First-principles data

Q: What does r²SCAN give for La3B2N5 in P21/c?
A: The nearest neighbours (B–N) is 1.42 Å and the nearest neighbours (La–N) is 2.43 Å.